Simulation summary

When MnNiIrGa (I-4m2) is calculated with DFT (r2SCAN), the electric field gradient Vzz at Mn is -1.72 ×10²¹ V/m², the EFG asymmetry parameter η at the Mn site is 0.00, the Mn NQCC (absolute value) is 13.7 MHz, the frequency of the uppermost Mn NQR line is 4.12 MHz, the electric field gradient Vzz at Ni is 1.07 ×10²¹ V/m² and the EFG asymmetry parameter η at the Ni site is 0.00.